DFT results

crystal	space group	case	functional	formation energy [eV]
monoclinic As3Ga2In4P3	Pm, No. 6	neutral In-on-Ga antisite (next to 1 As and 3 P), pure-element reservoirs, 24-atom supercell	SevenNet-l3i5 (machine-learned potential)	0.20
rhombohedral C4NbTa2Ti	R3m, No. 160	neutral Nb-on-Ta antisite (site 1 of 2), pure-element reservoirs, 32-atom supercell	MACE-MPA-0 (machine-learned potential)	0.25